We ran HSE06 on intermetallic CaCu2Al [R-3m] and found that its single-crystal elastic constant C13 is 16.92 GPa, its single-crystal elastic constant C33 is 77.52 GPa, its single-crystal elastic constant C44 is 17.55 GPa, its isotropic Poisson ratio (VRH) is 0.254, its polycrystalline longitudinal sound velocity is 4.917 km s⁻¹ and its aggregate shear-wave velocity V_S is 2.823 km s⁻¹.
When Ca2Au2AsSb [P3m1] (+2% biaxial strain in the (0001) plane) is calculated with HSE06, the calculated bandgap energy is 0.0 eV.
When Ag2AlGaSe6Zn2 [P1] (uniaxially strained by -4.5% along [010]) is calculated with r2SCAN+D3(BJ), the cell volume per atom is 23 Å³/atom.
When post-aragonite CCaO3 [Pmmn] (P = 2 GPa) is calculated with AM05, the calculated bandgap energy is 4.3 eV.
When C6H8Cl6Cu2N4 [P-1] ((001) plane strained biaxially by -1.6%) is calculated with SOGGA11 (remark: not the ground state), the max. atomic spin moment m_s is 0.537 Bohr magnetons.
When iridium mercury silicide (Ir4Hg3Si) [I4/mmm] is calculated with WC, the calculated bandgap energy is 0.0 eV.
We ran GLLB-SC on cadmium phosphide (CdP2) [Pna21] and found that its m_e* is 0.54 m_0.
We ran r2SCAN on Ge2MoNi2Si4 [C222] (keeping the Ti2MoGe2Si4 lattice) and found that its calculated bandgap energy is 0.0 eV.